First-principles data

| Crystal | Symmetry | Case | Method | Remark | Result |
|---|---|---|---|---|---|
| GaB₂NSb₂ | P3m1 | - | HSE06 | - | minimum optical phonon frequency ω_min at the Γ point (imaginary modes negative) 74.92 cm⁻¹ |
| Rb2FeSe2O6 | R-3m | - | HSE06 | - | net spin moment 0.36 Bohr magnetons per atom |
| ScRuZn₅ | P4/mmm | +2.4% biaxial strain in the (001) plane, other dimensions held | MS-PBEl | doubtful: the differences between the cells may be largely numerical noise or rounding | strain energy Es 12.84 meV/atom; mean in-plane stress σ∥ (positive = tensile) 5.498 GPa |
| Ba3CaHf2O8 | P-3m1 | - | HLE17 | - | CBM effective mass 0.54 m0 |
| SrPbHf₂O₆ | Imm2 | - | r2SCAN | - | median photon energy hν for optical transitions 7.565 eV |
| PbCdSn2Se4 | I4/mmm | - | SevenNet-0 (machine-learned potential) | - | minimum optical phonon frequency ω_min at the Γ point (imaginary modes negative) -56.93 cm⁻¹ |
| W₄Mo₃ | I4/mmm | +2% uniaxial strain along [110] | PBEsol | doubtful | DOS within ~0.2 eV of EF 0.497 states/eV per atom |
| MnFe11Co4Pd2Ni2 | I4mm | - | r2SCAN | - | computed energy band gap 0.00 eV |
| Pt₅InAl₄ | P4/mmm | - | HSE06 | without LO-TO splitting | ω_max(Γ) 365 cm⁻¹ |
| InMnVF6 | P312 | -3.6% uniaxial strain along [11-20], other dimensions held | rMS-RPBEl | - | largest local spin magnetic moment μ_spin 4.606 Bohr magnetons |
| Zr₂Ni₄GaSb | P3̄m1 | +2% uniaxial strain along [1-100] | r2SCAN | - | lattice parameter along the a axis 4.188 Å; cell parameter along the c axis 8.136 Å; density ρ 8.294 g/cc; mean nearest-neighbour distance 2.529 Å; shortest Sb–X distance (X in the first shell) 2.526 Å; d_max from Sb to its first coordination shell 2.541 Å |
| Al₄B₂N₄AsP | Cm | on the lattice of Ga4B2N4AsP | PBEsol | - | CBM effective mass 0.32 m0 |